{"formula": "CuInZrSe2S", "sg": "No. 63", "case": "electron transport", "xc": "HSE06 + spin-orbit coupling", "Seebeck coefficient at 900 K (doping 1e+18 per cm³) [μV/K]": -274, "Seebeck coefficient at 900 K (doping 1e+19 per cm³) [μV/K]": -486, "Seebeck coefficient at 900 K (doping 1e+20 per cm³) [μV/K]": -300, "Seebeck coefficient at 900 K (doping 1e+21 per cm³) [μV/K]": -107}
{"formula": "Ba2ZnO3", "sg": "No. 15", "case": "hole-type charge carriers", "xc": "HSE06 + spin-orbit coupling", "remark": "The holes are so heavy that they may hop rather than move in bands, which the calculation assumes", "Seebeck coefficient at 900 K (doping 1e+18 per cm³) [μV/K]": 873, "Seebeck coefficient at 900 K (doping 1e+19 per cm³) [μV/K]": 674, "Seebeck coefficient at 900 K (doping 1e+20 per cm³) [μV/K]": 476, "Seebeck coefficient at 900 K (doping 1e+21 per cm³) [μV/K]": 279}
{"formula": "langasite-type La3Zn3Ge2SbO14", "case": "electron transport", "xc": "r2SCAN + spin-orbit coupling", "Seebeck coefficient at 900 K (doping 1e+18 per cm³) [μV/K]": -539, "Seebeck coefficient at 900 K (doping 1e+19 per cm³) [μV/K]": -343, "Seebeck coefficient at 900 K (doping 1e+20 per cm³) [μV/K]": -160}
{"formula": "K2NaAlF6", "sg": "Fm-3m", "case": "holes", "xc": "HSE06 + spin-orbit coupling", "remark": "The holes are so heavy that they may hop rather than move in bands, which the calculation assumes", "Seebeck coefficient at 900 K (doping 1e+18 per cm³) [μV/K]": 900, "Seebeck coefficient at 900 K (doping 1e+19 per cm³) [μV/K]": 702, "Seebeck coefficient at 900 K (doping 1e+20 per cm³) [μV/K]": 503, "Seebeck coefficient at 900 K (doping 1e+21 per cm³) [μV/K]": 304}
{"formula": "Tl2GeS3", "sg": "No. 2", "case": "hole-type charge carriers", "xc": "r2SCAN + spin-orbit coupling", "Seebeck coefficient at 900 K (doping 1e+18 per cm³) [μV/K]": 716, "Seebeck coefficient at 900 K (doping 1e+19 per cm³) [μV/K]": 518, "Seebeck coefficient at 900 K (doping 1e+20 per cm³) [μV/K]": 322, "Seebeck coefficient at 900 K (doping 1e+21 per cm³) [μV/K]": 138}
{"formula": "VN (vanadium mononitride)", "sg": "No. 109", "case": "electron transport", "xc": "r2SCAN + spin-orbit coupling", "remark": "The undoped crystal's own electrons and holes change the coefficient by 10 μV/K or more up to 10¹⁹ per cm³ at 300 K, up to 10²⁰ at 600 K and up to 10²¹ at 900 K, and the second set's often at heavier doping and lower temperature too. Those values, of which some even have their sign reversed, hang on the gap, and on giving electrons and holes the same relaxation time. r2SCAN usually makes a gap too narrow. HSE06 gives these bands a gap of 0.34 eV", "Seebeck coefficient at 900 K (doping 1e+18 per cm³) [μV/K]": 33, "Seebeck coefficient at 900 K (doping 1e+19 per cm³) [μV/K]": 27, "Seebeck coefficient at 900 K (doping 1e+20 per cm³) [μV/K]": -38, "Seebeck coefficient at 900 K (doping 1e+21 per cm³) [μV/K]": -194}
{"formula": "Ca2W3O8", "sg": "No. 8", "case": "electron transport", "xc": "r2SCAN+U + spin-orbit coupling", "Seebeck coefficient at 900 K (doping 1e+18 per cm³) [μV/K]": -811, "Seebeck coefficient at 900 K (doping 1e+19 per cm³) [μV/K]": -615, "Seebeck coefficient at 900 K (doping 1e+20 per cm³) [μV/K]": -416, "Seebeck coefficient at 900 K (doping 1e+21 per cm³) [μV/K]": -213}
{"formula": "BaP2O6 (barium metaphosphate)", "sg": "No. 19", "case": "electron transport", "xc": "r2SCAN + spin-orbit coupling", "Seebeck coefficient at 900 K (doping 1e+18 per cm³) [μV/K]": -546, "Seebeck coefficient at 900 K (doping 1e+19 per cm³) [μV/K]": -349, "Seebeck coefficient at 900 K (doping 1e+20 per cm³) [μV/K]": -164}
{"formula": "MgTiF6 (magnesium fluorotitanate)", "sg": "No. 148", "case": "hole-type charge carriers", "xc": "HSE06 + spin-orbit coupling", "remark": "The holes are so heavy that they may hop rather than move in bands, which the calculation assumes", "Seebeck coefficient at 900 K (doping 1e+18 per cm³) [μV/K]": 925, "Seebeck coefficient at 900 K (doping 1e+19 per cm³) [μV/K]": 727, "Seebeck coefficient at 900 K (doping 1e+20 per cm³) [μV/K]": 528, "Seebeck coefficient at 900 K (doping 1e+21 per cm³) [μV/K]": 330}
{"formula": "HgSnS", "sg": "P21/m", "case": "electrons", "xc": "HSE06 + spin-orbit coupling", "Seebeck coefficient at 900 K (doping 1e+18 per cm³) [μV/K]": 32, "Seebeck coefficient at 900 K (doping 1e+19 per cm³) [μV/K]": 28, "Seebeck coefficient at 900 K (doping 1e+20 per cm³) [μV/K]": -16, "Seebeck coefficient at 900 K (doping 1e+21 per cm³) [μV/K]": -93}
{"formula": "TeSe2", "sg": "No. 164", "case": "electron transport", "xc": "HSE06 + spin-orbit coupling", "Seebeck coefficient at 900 K (doping 1e+18 per cm³) [μV/K]": -10, "Seebeck coefficient at 900 K (doping 1e+19 per cm³) [μV/K]": -80, "Seebeck coefficient at 900 K (doping 1e+20 per cm³) [μV/K]": -127}
{"formula": "ceria (CeO2)", "sg": "Fm-3m", "case": "electrons", "xc": "HSE06 + spin-orbit coupling", "remark": "The electrons are so heavy that they may hop rather than move in bands, which the calculation assumes", "Seebeck coefficient at 900 K (doping 1e+18 per cm³) [μV/K]": -941, "Seebeck coefficient at 900 K (doping 1e+19 per cm³) [μV/K]": -742, "Seebeck coefficient at 900 K (doping 1e+20 per cm³) [μV/K]": -544, "Seebeck coefficient at 900 K (doping 1e+21 per cm³) [μV/K]": -345}